Simulation summary

[r2SCAN on r2SCAN+rVV10 geometries] Si(100)-(2×1) slab with one OH at the same end of every dimer in a row and one H at the opposite end, N atom (in a molecule with no bond to the surface; bonded to N and C; accepting an H bond from O) of intact adsorbed benzotriazole, coverage 0.85 × 10¹⁴ cm⁻² (remark: the surface is metastable, as it has a lower form; less sure, as electrons probably drifted into a level that the hole pulls down): final-state partial charge on N from Bader analysis, including the charge of the core hole = -0.74 e, core-hole-induced increase in the adsorbate's Bader electron count (overestimates CT) = 0.12
[optB86b-vdW on r2SCAN geometries] Ru2Al3 (I4/mmm), vacancy-mediated Ti diffusion, on the Ru sublattice, in a pair with one Ru vacancy (remark: not checked against measurements; a structure wasn't relaxed in its final electronic state): binding energy of the solute–vacancy pair (positive values mean binding) = 0.02 eV
[harmonic transition-state theory on rev-vdW-DF2] the reaction Rh(cod)(Cp)* → Rh(Cp)* + cod* on Rh(111) precovered with 5.1 H per nm², 1.57 nm² cell, cod: 1,5-cyclooctadiene (remark: this method missed its lab check on clean surfaces' barriers; DFT didn't follow the whole path; may be too fast, as any rise to the separated fragments isn't counted): log₁₀ of the forward rate constant kf (s⁻¹) at 200 °C = -2.1, log₁₀ of the forward rate constant kf (s⁻¹) at 300 °C = 0.8, log₁₀ of the forward rate constant kf (s⁻¹) at 400 °C = 2.8
[r²SCAN] Aurivillius-phase SrBi2Ta2O9 (Cmc21), Se on O's site, on the 8b site with 1 Ta neighbours at a mean 1.89 Å: nearest-neighbour distance dNN of Se (neighbour: O), charge +6 = 1.74 Å, Δr(Se) from the lattice site, q = +6 = 1.37 Å, nearest-neighbour distance dNN of Se (neighbour: Ta), charge 0 = 2.48 Å, Δr(Se) from the lattice site, q = 0 = 0.61 Å
[optB88-vdW//rev-vdW-DF2] elementary reaction cyclo[C(CH2)CHCHCHCH]_ads → cyclo[C(CH2)CCHCHCH]_ads + H_ads over Si-terminated ZrSi2(021) (axis setting c < a < b) (remark: the same calculation in rev-vdW-DF2 missed its lab check): activation barrier relative to the adsorbed reactant = 0.81 eV, transition-state energy relative to the gas-phase reactant = -1.44 eV
[r2SCAN-D4/SMD//B3LYP-D4] HF2⁻-induced splitting of the Si–N bond of the water-solvated silicon nitride cluster SiF3-NHSiH3, 2 extra explicit H2O, [etchant] = 1 M, associative pathway (remark: this method missed its lab check; the change with temperature is unreliable; a deeper minimum may come first, from which it would be higher; ωB97M-V's Si-N barriers are far below those from measured etch rates): log10 of the per-bond transition state theory rate in s⁻¹ at 80 °C in 1 M etchant = 8.4
[r2SCAN+rVV10] β-Si3N4(0001) termination carrying 6.0 NH2 + 6.0 NH per nm², C atom (in a molecule with no bond to the surface; bonded to 2 H, O and C) of intact adsorbed BuOH, coverage 0.67 × 10¹⁴ cm⁻²: minimum C–H bond length = 1.09 Å, longest C-H bond distance = 1.10 Å, r(C-O) = 1.42 Å, length of the C–C bond = 1.52 Å, Δz above the uppermost heavy atom of the adsorbate-free surface = 3.2 Å
[HSE06] In on P's site near the interface of Al2O3 on In-terminated InP(001), 7.8 Å into the InP from interface 2, the lower cation-terminated (001) face of InP against Al2O3, at a site bonded to 4 In (remark: one site in one model; this method missed its lab check): isotropic In-115 hyperfine coupling constant of the atom with the largest spin density, charge state +1 = -187.4 MHz
[ωB97M-V//ωB97X-D3(BJ)] formation of Ta(CH2)(CH3)2Cl2 and HBr from Ta(CH3)3Cl2 and a free Br atom via gas-phase abstraction (remark: this method missed its lab check on transition metals' reaction enthalpies): molar reaction enthalpy ΔrH at T = 298 K = 48.7 kJ mol⁻¹, molar Gibbs energy change on reaction at 100 °C and a pressure of 1 bar = 33.5 kJ mol⁻¹, molar Gibbs energy change on reaction at 200 °C and a pressure of 1 bar = 29.2 kJ mol⁻¹, molar Gibbs energy change on reaction at 300 °C and a pressure of 1 bar = 24.8 kJ mol⁻¹, molar Gibbs energy change on reaction at 400 °C and a pressure of 1 bar = 20.3 kJ mol⁻¹
[B3LYP-D4/C-PCM] second transition state in the aqueous cleavage of the Zr-O bond of Zr(OSiH3)2(OH)-OSiH3 (a cluster model of Zr silicate) by HF, 3 further explicit waters, etchant at 1 mol/L, a path on which the metal first binds the new group; at this point: 2 H transfers: Zr–O distance to the leaving group = 2.206 Å, imaginary frequency (absolute value) = 875 cm⁻¹
[transition-state theory on RPBE with r2SCAN+rVV10's prefactor] single Mn adatom at a close-packed step of Ag(100) (remark: the same calculation in r2SCAN+rVV10 missed its lab check on barriers; the prefactor is assumed, and may be tenfold off): kex,down per path (T = 25 °C) = 3.7e+08 s⁻¹, kex,down per path (T = 100 °C) = 2.3e+09 s⁻¹, kex,down per path (T = 250 °C) = 1.9e+10 s⁻¹, kex,down per path (T = 400 °C) = 6e+10 s⁻¹
[PBEsol at r2SCAN's lattice] C-type scandium sesquioxide, vacant Sc site neighboring Al on the Sc site (VSc–AlSc), charge 0, C1 symmetry, local vibrational mode: the highest of 2 found about its light atoms, mainly a stretch of O-O (remark: its lab check passed, but had no case like this): mode frequency (harmonic) = 1116 cm⁻¹
[HSE06-D3(BJ)//r2SCAN+rVV10 with a CCSD(T) cluster correction] α-cristobalite SiO2(101) with 4.9 OCH3 per nm², etch step (*O)3Si(OCH3) + HF(g) + NH3(g) → (*O)3SiF + CH3OH(g) + NH3(g) (HF replacing OCH3, with NH3 as the proton's relay), 1.63 nm² cell (remark: not checked against measurements): co-adsorption energy of the two reactant molecules (negative if bound) = -0.93 eV, reaction energy from separated reactants to separated products = -0.23 eV, relative energy of the adsorbed product state (separated reactants = 0) = -0.97 eV, energy required to desorb both gaseous products = 0.73 eV
[HSE06-D3(BJ)//r2SCAN+rVV10] otherwise clean Si(001)-2×1, with its top three layers of Ge, reaction Cl* + H* → HCl(g) (recombinative desorption) at the two atoms of one dimer (Ge-Cl and Ge-H), 2.36 nm² cell (remark: not checked against measurements): E_rxn, adsorbed final state, no desorption = 1.53 eV, desorption energy of the gas-phase product = 0.34 eV
[transition-state theory on r2SCAN+rVV10] glassy Na2Si2O5, reaction Na-O + H2 → Na-H + H-O of one molecule with one Na-O bond, at one 2.41 Å bond picked for a low transition state, with the attacked Na bonded to 4 O, and the leaving O to 1 Si and 4 Na at angles of 76°, 89°, 112° and 137° to the bond (remark: not checked against measurements; a learned potential made the glass; other bonds change too; may be several orders of magnitude too high; the search is unsure in glasses with a metal; includes the molecule's move from another atom, where it may react more easily; no tunnelling or back reaction): log10(k/s⁻¹) at 25 °C, with the molecule already next to the bond = -9.7
[HSE06] AlN (aluminium nitride), H in an interstitial position neighboring Ca on the Al site (H_i–Ca_Al), charge -1, spin 1/2, about Cs symmetry, nucleus: N with 4 Al at 1.88 to 1.92 Å, 2.16 Å from the atom with the most spin (remark: this charge is never the stable one): p-projected spin magnetization within the atom's PAW sphere = 0.033 electrons
[HSE06] monoclinic ZrO2 (P21/c), interstitial N, net spin 1 μB at charge -2 and 0 μB at charge -3 (remark: one charge is never the lowest (negative U); the carrier changes its orbital on the way; the host also self-traps holes; such barriers missed their lab check, and real ones can be far lower): Marcus hole-capture barrier, q = -3 = 0.20 eV
[PW6B95-D3(BJ)//ωB97X-D3(BJ)] product complex of the gas-phase ligand exchange Ir(acac)(cod) + AlI3 → Ir(cod)I + Al(acac)I2, singlet; acac: acetylacetonate, cod: 1,5-cyclooctadiene (remark: not checked against measurements): enthalpy change from the free reactants at 298 K = -266.0 kJ mol⁻¹
[rev-vdW-DF2] θ_O = 0.5 ML on W(110), threefold hollow sites, (2×1), band of the antisymmetric C-H stretch of CH3 bonded to Si (6 modes per cell) at the reacting site after the step SiMe3(NMe2) → SiMe3* + NMe2*, cell area 1.1 nm² (remark: such values missed their lab check in r2SCAN+rVV10; the product may have lower forms): intensity-weighted ⟨ν̃_harm⟩ = 3002 cm⁻¹
[r2SCAN+rVV10 on rev-vdW-DF2 geometries] bare Cu(100) surface, ordered monolayer of the carboxylic acid C13H23F3O2 (R-COOH → RCOO* + ½ H2, R = 12,12,12-trifluorododecyl), Γ = 4.51 molecules nm⁻², 2/cell (remark: not checked against measurements): reaction energy per molecule relative to the uncoated surface and gas-phase molecules (negative = favorable) = -2.16 eV, WF of the uncoated surface = 4.65 eV
[LAK ΔSCF on r2SCAN geometries] amorphous In-Ga-Zn oxide (In:Ga:Zn = 3:1:2), Ga atom (neighbours O at 1.80, 1.89 and 1.90 Å; H at 1.60 Å; nearest metal Zn at 3.05 Å; 1.6 Å from the defect) at an O vacancy holding one H (charge -1; as H on metal; the missing O was bonded to 3 In and 1 Ga; nearest metals In at 2.0 Å, Ga at 2.1 Å, In at 2.2 Å, In at 2.2 Å and Zn at 3.3 Å) (remark: not checked against measurements; a learned potential made the glass; it may ionize in a larger cell; metals trap two of the electrons, and in HSE06 such forms are almost never as stable as charge +1; without the cell's charged background, about 0.2 eV higher per unit of positive charge): ΔEB(Ga 2p) with respect to the pristine-film Ga average = -0.15 eV
[r2SCAN+rVV10] GaN(10-10) passivated with a single NH2 on every outermost Ga and a single H on every outermost N, etch step *Ga + *NH + HCl(g) + H2O(g) → *Ga-Cl + *NH-H + H2O(g) (HCl splitting its H-Cl bond over Ga and NH, with H2O as the proton's relay), 0.99 nm² surface cell (remark: not checked against measurements): reaction energy from separated reactants to separated products = 0.87 eV
[ωB97M-V//r2SCAN+rVV10] Pt(MeCp)Me3 adsorbed on Ge(100)-(2×1), with one Cl on each dimer atom, undissociated, 0.78 molecules/nm² (remark: not checked against measurements): Ead (negative values indicate attraction to the surface) = -0.56 eV
[PBEsol + non-self-consistent spin-orbit coupling on rescaled r2SCAN geometries] NbP (niobium monophosphide) (I41md), unsupported (112) film with a thickness of 1.09 nm, made, 10 atomic planes, different top and bottom terminations (top: Nb), ordered array of 3.4 H adatoms per nm² on the upper surface (remark: functionals differ widely on its moments): DOS(EF) normalised by the number of atoms in the conductor = 0.468 states/(eV atom)